ordered Sn1.5Ge1.5N4 [R3, rhombohedral] by DFT (PBEsol) (remark: doubtful) => harmonic average of the effective mass of holes over crystal directions 1.657 m₀
LiPF6 [R-3] by DFT (PBEsol) (remark: doubtful) => harmonic average of the effective mass of holes over crystal directions 8.486 m₀
wurtzite magnesium telluride, +1% biaxial strain in the (0001) plane, other dimensions held by DFT (r2SCAN) => harmonic average of the effective mass of holes over crystal directions 0.510 m₀, strain energy per atom 1.755 meV/atom, half-trace of the in-plane stress tensor (compression negative) 0.848 GPa
GeSiO4 [Pc], +0.5% uniaxial strain along [010] by DFT (PBE) => harmonic average of the effective mass of holes over crystal directions 2.553 m₀
Ba1 Mg1 N1 Na2 O8 P1 [P3, trigonal], +3.6% uniaxial strain along [11-20] by DFT (PBE) (remark: doubtful) => harmonic average of the effective mass of holes over crystal directions 3.739 m₀
Al3 B5 N8 [Cm, monoclinic] by PBEsol+D3(BJ) (remark: doubtful) => harmonic average of the effective mass of holes over crystal directions 0.716 m₀
ordered Hf0.25Zr0.75S2 [Pmm2, orthorhombic] by DFT (PBE) => harmonic average of the effective mass of holes over crystal directions 0.393 m₀
Al6 As1 P5 [P3m1, trigonal] by DFT (PBE) => harmonic average of the effective mass of holes over crystal directions 0.390 m₀
Al1 Ga1 Lu2 O6 [C2/m, monoclinic] by revTPSS => harmonic average of the effective mass of holes over crystal directions 2.518 m₀
Mg1 S4 Se1 Zn4 [R3m, rhombohedral], +1.5% uniaxial strain along [1-100], other dimensions held by DFT (LDA) => harmonic average of the effective mass of holes over crystal directions 0.391 m₀, strain energy per atom 1.466 meV/atom, σ (uniaxial, tension positive) 1.781 GPa
ordered In0.75Ga0.25P [P-43m, cubic] by PBE+D3 => harmonic average of the effective mass of holes over crystal directions 0.153 m₀
Ga5P4As [I-4m2] by DFT (PBE) => harmonic average of the effective mass of holes over crystal directions 0.173 m₀